Simulation summary

| Compound | Space group | System | Theory | Remark | Result |
|---|---|---|---|---|---|
| tetragonal Cu2BiO4 | I41/a, No. 88 | (110)-oriented surface | r2SCAN | - | molecular H2 adsorption energy (DFT, r2SCAN) -0.06 eV |
| orthorhombic Rh4La3P4 | Immm, No. 71 | - | r2SCAN | - | bulk elastic modulus 137 GPa |
| triclinic CdMg7Ag24F48 | P-1, No. 2 | - | r2SCAN | the magnetic order is undecided | magnetization M 0.10 μB per atom |
| cubic Ag32TcY31 | Im-3m, No. 229 | - | r2SCAN | - | theoretical energy gap 0.00 eV |
| monoclinic Fe2TlNa3O6 | C2/m, No. 12 | - | a search for hops corrected in HSE06 (with a learned potential, which alone relaxed some or all structures) | here with no correction for the supercell's size | HSE06-calculated migration energy Em of Cu_i along the easiest route 0.086 eV |
| trigonal VBaTeO6 | P-31c, No. 163 | - | r2SCAN+U | - | magnetization M 0.00 μB per atom |
| tetragonal Zn8Mn | I4/mmm, No. 139 | - | r2SCAN | - | calculated density 7.55 g/cm^3; energy relative to the most stable decomposition products 24 meV/atom; cohesion energy 1.68 eV atom⁻¹; density of states at the Fermi level 0.29 per eV per atom |
| CoSb2-type iridium pernitride | - | interstitial sulfur (S_i) | r2SCAN, against HSE06's band edges | - | donor transition level below the conduction band minimum 0.56 eV; depth of the defect's deepest level from the nearer band edge 0.56 eV |
| ZnBe2S3 | Fdd2 | - | r2SCAN+rVV10 | - | particle flatness (Wulff model) 1 |
| triclinic ZnNi8Co3P8O32 | P1, No. 1 | - | r2SCAN+U | - | formation energy per atom -2.02 eV atom⁻¹ |
| rhombohedral TaTlBr3Cl3 | R3m, No. 160 | - | HSE06 | - | theoretical Eg^dir 2.83 eV |
| monoclinic Mg2Si2AsP3 | C2, No. 5 | (30-1)-oriented surface | r2SCAN | - | ionization energy 5.45 eV |
| BaSn3O4 | R-3m | - | r2SCAN | - | shear modulus μ 8 GPa; Young's modulus E 22 GPa |
| monoclinic CdCuAgSiS4 | Pc, No. 7 | - | r2SCAN+rVV10 | - | calculated density 4.50 g/cm^3; energy relative to the most stable decomposition products 3 meV/atom; cohesion energy 3.82 eV atom⁻¹ |
| trigonal HgAs2O6 | P-31m, No. 162 | - | HSE06 | - | theoretical Eg^dir 3.44 eV |
| cubic ordered Hg0.25Zn0.75Se | P-43m, No. 215 | (110)-oriented surface | r2SCAN | - | specific surface energy 0.34 J/m2 |
| T2-Al2MgC2 | - | - | r2SCAN+rVV10 | - | calculated density 2.99 g/cm^3; energy relative to the most stable decomposition products -40 meV/atom; cohesion energy 5.14 eV atom⁻¹ |
| cubic AcB6 | Pm-3m, No. 221 | - | r2SCAN | - | formation energy per atom -0.61 eV atom⁻¹ |
| orthorhombic BaTe2O6 | Cmcm, No. 63 | - | G0W0@r2SCAN (with r2SCAN's spin-orbit coupling added) | - | smallest direct bandgap in single-shot GW (G₀W₀) with spin–orbit effects 4.48 eV; theoretical energy difference between the lowest direct and fundamental quasiparticle gaps (G₀W₀ including spin–orbit coupling) 0.48 eV |
| rhombohedral NbTaLi2O6 | R3, No. 146 | interstitial hydrogen (H_i) | the study of a defect in HSE06 (with r2SCAN's lattice and size correction) | - | HSE06 defect acceptor level above the VBM 4.72 eV; distance of the deepest charge transition level from the closer band edge, calculated with HSE06 0.84 eV; HSE06 donor level of Hi below the conduction band minimum 0.84 eV; HSE06 defect formation energy of interstitial hydrogen in the +1 charge state (Fermi level at the VBM, H2 gas reservoir) -2.67 eV |
| monoclinic GaSr11Ba24O36 | Pm, No. 6 | (100)-oriented surface | r2SCAN | - | specific surface energy 0.46 J/m2 |
| orthorhombic Zr3As2 | Pnma, No. 62 | - | r2SCAN | - | equilibrium crystal shape (ECS) elongation 1.08; particle flatness (Wulff model) 1.03; percentage area of the main crystallographic form in the equilibrium habit 26 %; Wulff-averaged surface energy 1.54 J/m2; formation energy at a particle size of 5 nm -0.956 eV atom⁻¹; Wulff shape sphericity Ψ 0.95 |
| BaSr3Sb2O | I4mm | (110) surface | r2SCAN+rVV10 | - | specific surface energy 0.74 J/m2 |
| Y3SbO6 | R3 | - | HSE06 | - | theoretical Eg^dir 3.77 eV; theoretical energy gap including spin-orbit interaction 3.67 eV |